DFT results

GGA-PBE gives CdMgZn2Se4 [P-42m] (remark: doubtful) a static permittivity of 10.0. PBE+D3(BJ) predicts that MgZnCl4 [P2/m] has a static permittivity of 7.4.